DFT results

Crystal; Symmetry; System; Functional; Remark; Result
tetragonal ferrous sulfide; -; -; r²SCAN+rVV10 shifted to the HSE06 gap; -; "refractive index at 589 nm (across c) 3.65; refractive index at 589 nm (along c) 2.41"
orthorhombic Mo2C(010) deposited on cubic CdS(110); -; -; r²SCAN+rVV10; this method failed a lab check: work of separation; work of separation 1.79 J/m²
Ni2SrF8; No. 5; -; r²SCAN+U; -; "rms displacement along one axis at 298 K (Sr) 0.103 Å; rms displacement along one axis at 298 K (Ni) 0.080 Å; rms displacement along one axis at 298 K (F) 0.112 Å"
VP4; C2/c; -; r2SCAN; -; bulk modulus 66 GPa
Ir2ZnSi; Cmcm; 193Ir Mössbauer spectrum; r2SCAN; -; "quadrupole splitting (Ir) 1.10 mm/s; field gradient Vzz (Ir) 7.03 ×10²¹ V/m²; field gradient's asymmetry (Ir) 0.28"
MgZr4O9; C2/m; holes; r²SCAN+SOC; The holes are so heavy that they may hop rather than move in bands, which the calculation assumes; highest power factor over relaxation time (900 K) 4.2 ×10¹⁰ W/(m K² s)
filled skutterudite Os4LaSb12; -; -; r2SCAN; -; "field gradient Vzz (Os) 12.8 ×10²¹ V/m²; field gradient's asymmetry (Os) 0.00; quadrupole coupling size (Os) 266 MHz; highest NQR line (Os) 133 MHz"
IrVB3; No. 63; -; r2SCAN; -; "field gradient Vzz (Ir) -4.74 ×10²¹ V/m²; field gradient's asymmetry (Ir) 0.52"
gadolinium scandate; No. 74; -; r²SCAN+SOC; -; "orbital moments (spins along c, Gd) 0.015 μB; orbital moments (spins along a, Gd) 0.014 μB"
Al3CrHf3Ge2; No. 189; -; r²SCAN+SOC; -; "orbital moments (spins along c, Hf) 0.001 μB; orbital moments (spins along a, Hf) -0.009 μB; orbital moments (spins along a, Cr) -0.015 μB"
anatase (titania); -; nickel interstitial; r²SCAN with HSE06 band edges; -; "transition level above valence band (+4/+3) 1.01 eV; transition level below conduction band (+4/+3) 2.63 eV; transition level above valence band (+3/+2) 1.81 eV; transition level below conduction band (+3/+2) 1.83 eV"
a-SiLaOxNy (Si:La = 69:31, O:N = 75:25); -; -; r²SCAN+U with HSE06's shift; a learned potential made the glass; "computed Tauc gap 4.951 eV; refractive index at 633 nm 1.833"
MoMnCo2; P4/mmm; -; r²SCAN+SOC; -; "magnetic anisotropy constant -0.23 MJ/m³; magnetic anisotropy energy -0.025 meV per magnetic atom"
Pd2Ca3Sr4; No. 12; -; r2SCAN; -; "field gradient Vzz (Pd) 4.25 ×10²¹ V/m²; field gradient's asymmetry (Pd) 0.56; quadrupole coupling size (Pd) 67.8 MHz; highest NQR line (Pd) 19.3 MHz"
AlIrBr6; C2; -; r²SCAN+rVV10; -; "rms displacement at 298 K (Al, a) 0.099 Å; rms displacement at 298 K (Al, b) 0.099 Å; rms displacement at 298 K (Al, c) 0.118 Å; rms displacement at 298 K (Ir, a) 0.086 Å; rms displacement at 298 K (Ir, b) 0.085 Å; rms displacement at 298 K (Ir, c) 0.103 Å"
orthorhombic ZrGeTe4(010) deposited on hexagonal SrTa4O11(11-20); -; -; r²SCAN+rVV10; -; "shortest distance across 2.31 Å; interface dipole 0.43 eV"
Ba2MgSi2O7; C2/c; Ba on Mg's site, in the growth that favours it most; r²SCAN with HSE06 band edges; -; "formation energy with Fermi level at valence band top (charge +1) 0.89 eV; formation energy with Fermi level at valence band top (charge 0) 1.99 eV; formation energy with Fermi level at valence band top (charge -1) 8.64 eV"
SnCuYSe3; No. 11; -; r2SCAN; -; rms displacement along one axis at 298 K (Sn) 0.132 Å
a-Ge39Sn8Te53; -; -; r²SCAN with HSE06's shift; "a learned potential made the glass; this method failed a lab check: Tauc gap, between like materials"; computed Tauc gap 0.366 eV
CdNaCs2F6; No. 225; -; HSE06; -; "sizes of the largest moments within atomic spheres (Cd) 0.20 μB; sizes of the largest moments within atomic spheres (F) 0.14 μB"
EuCd2I6; R-3m; -; r²SCAN+U; -; "Curie temperature 7.5 K; mean field temperature 16 K; Curie Weiss temperature 16 K; magnon bandwidth 1.8 meV"
Pt2NiTe4; No. 12; -; r2SCAN; -; "field gradient Vzz (Pt) -2.95 ×10²¹ V/m²; field gradient's asymmetry (Pt) 0.68"
SnPdS; No. 29; -; HSE06+SOC; -; undoped Seebeck coefficient (b, 300 K) 50 μV/K
GeSi3O8; No. 154; antimony at the germanium position, in the growth that favours it most; r²SCAN with HSE06 band edges; -; "formation energy with Fermi level at valence band top (charge +1) -1.56 eV; formation energy with Fermi level at valence band top (charge 0) 2.12 eV; formation energy with Fermi level at valence band top (charge -1) 6.55 eV"